Hf2NiAl3 (space group R-3m), (10-11) surface
functional: r²SCAN
remark: on the Hf side of (10−11)
barrier to splitting gaseous CO in r2SCAN: 0.00 eV